formula	space group	functional	Tl-site Vzz [×10²¹ V/m²]	EFG asymmetry parameter η at the Tl site	Co-site Vzz [×10²¹ V/m²]	EFG asymmetry parameter η at the Co site	magnitude of the Co quadrupole coupling constant [MHz]	frequency of the uppermost Co NQR line [MHz]
TlCoUSe3	Cmcm	r2SCAN+rVV10	2.59	0.23	2.96	0.18	30.1	6.42